First-principles data

## FeCoNi10 intermetallic (space group C2/m)
MEAM (force field) results
B_0: 187 GPa

## Zr3In (space group P63/mmc)
MACE-MPA-0 (machine-learned potential) results
B_0: 98 GPa

## Ca2Pt2Pd2P3 (space group I-4m2)
PBEsol results
B_0: 132 GPa

## TiPtCuAl intermetallic (space group F-43m)
PBEsol results
B_0: 180 GPa

## Cs2TcBr4I2 (space group I4/mmm)
PET-OMAD-S (machine-learned potential) results
B_0: 14 GPa

## La4BiAsSe2 (space group P2/m)
HSE06 results
B_0: 66 GPa

## tantalum niobium selenide (Ta2NbSe3) (space group R32)
PBEsol results
B_0: 175 GPa

## ZrIrSb (space group P-42m)
PBEsol results
B_0: 151 GPa